Calculated properties

crystal & symmetry & method & result \\
\hline
Pr3RuO7 & Amm2 & DFT (r2SCAN) & number of 5d electrons per praseodymium atom in filled states 1.2; centroid of the occupied Pr 5d PDOS (E$_{VBM}$ = 0) -2.59 eV; number of 4d electrons per ruthenium atom in filled states 5.5; centroid of the occupied Ru 4d PDOS (E$_{VBM}$ = 0) -4.00 eV; number of 2p electrons per oxygen atom in filled states 4.8; centroid of the occupied O 2p PDOS (E$_{VBM}$ = 0) -2.26 eV \\
orthorhombic C$_5$H$_4$N$_6$O$_4$ & Pca2$_1$ & r²SCAN+rVV10 & number of 2p electrons per nitrogen atom in filled states 3.0; centroid of the occupied N 2p PDOS (E$_{VBM}$ = 0) -4.06 eV \\
Rh3SnH & Pm-3m & DFT (r2SCAN) & number of 4d electrons per rhodium atom in filled states 8.3; normalized first moment of the occupied Rh 4d projected density of states about E$_F$ -2.49 eV; number of 5s electrons per tin atom in filled states 1.3; normalized first moment of the occupied Sn 5s projected density of states about E$_F$ -7.97 eV; number of 5p electrons per tin atom in filled states 2.5; normalized first moment of the occupied Sn 5p projected density of states about E$_F$ -4.19 eV \\
monoclinic Eu2 Fe1 O6 Sb1 & C2/m & r²SCAN+U & number of 5d electrons per europium atom in filled states 1.0; normalized first moment of the occupied Eu 5d projected density of states about E$_F$ -4.62 eV; number of 4f electrons per europium atom in filled states 6.6; normalized first moment of the occupied Eu 4f projected density of states about E$_F$ -0.67 eV; number of 3d electrons per iron atom in filled states 6.1; normalized first moment of the occupied Fe 3d projected density of states about E$_F$ -4.04 eV \\
SrCoCl4 & I41/a & r²SCAN+U+rVV10 & number of 3d electrons per cobalt atom in filled states 7.2; centroid of the occupied Co 3d PDOS (E$_{VBM}$ = 0) -2.76 eV; number of 3p electrons per chlorine atom in filled states 5.7; centroid of the occupied Cl 3p PDOS (E$_{VBM}$ = 0) -1.64 eV \\
triclinic Br3 F1 Pu1 & P1 & r²SCAN+rVV10 & number of 6d electrons per plutonium atom in filled states 1.5; centroid of the occupied Pu 6d PDOS (E$_{VBM}$ = 0) -2.77 eV; number of 5f electrons per plutonium atom in filled states 4.9; centroid of the occupied Pu 5f PDOS (E$_{VBM}$ = 0) -1.38 eV; number of 4p electrons per bromine atom in filled states 5.2; centroid of the occupied Br 4p PDOS (E$_{VBM}$ = 0) -1.65 eV \\
tetragonal Ag2 Ba1 S1 Se1 & I4cm & r²SCAN+rVV10 & number of 3p electrons per sulfur atom in filled states 5.1; centroid of the occupied S 3p PDOS (E$_{VBM}$ = 0) -2.58 eV \\
orthorhombic Cu1 Ni1 Pd1 Se4 & Imma & DFT (r2SCAN) & number of 4p electrons per selenium atom in filled states 4.5; normalized first moment of the occupied Se 4p projected density of states about E$_F$ -3.65 eV \\